Al in Fm-3m, cleavage through a sheet of interstitial H in the (111) plane, 14.52 H per nm² or 1 per primitive cell of the plane, neutral cell, cut between atomic planes 2.30 Å apart, with H on the relaxed surface after cleaving; r2SCAN; QTAIM atomic charge q(H) -0.94 e; nearest H–Al separation 1.918 Å; signed perpendicular distance Δz of H above the outermost atom of the host 1.01 Å
quartz (SiO2) in No. 154, O monovacancy paired with Si-site B, energetically preferred configuration in each charge state; HSE06 (remark: the supercell may bias an open shell's anisotropy; not checked against measurements); dE_f/dε for biaxial strain in the (001) plane, tension positive, q = 0 38 meV/%; lowest slope of formation energy vs. tensile strain among defect orientations, uniaxial stress along [100], charge 0 5 meV/%; strain sensitivity of the defect formation energy under [100] uniaxial tensile stress, signed maximum over orientations (q = 0) 38 meV/%
amorphous multicomponent oxide with In, Ga and Zn cations in a mole ratio of 4:2:3, O atom (bonded to 2 In and 1 Ga at 1.81 to 2.12 Å), pristine structure from quench run 5; r2SCAN (remark: such values missed their lab check; a learned potential made the glass); nuclear quadrupole coupling constant C_Q of ¹⁷O 4.70 MHz; quadrupolar asymmetry parameter η_Q 0.16
aqueous [Cu(CO3)(H2O)4], distorted octahedral, doublet, ligand bound by 2 O; ligand, in any protonation state: carbonate; ωB97M-V/SMD//B3LYP-D4 with no outer waters; lowest Wiberg bond order from Cu to the ligand's O 0.27; highest Wiberg bond order from Cu to the ligand's O 0.28; lowest Cu–O(H2O) WBI 0.06; max Wiberg BO for Cu–aqua bonds 0.14